Simulation summary

compound; space group; method; largest atomic moment [μB]; magnetisation [T]; lead of parallel spins over the best other order [meV per magnetic atom]
K2MnPdF6; Fm-3m; r2SCAN+U; 4.07; 0.23; 59